Crystal & Symmetry & System & Method & Surface energy [J/m2] \\
\hline
Ni4PtCu & Amm2 & (113) surface & DFT-r2SCAN & 1.86 \\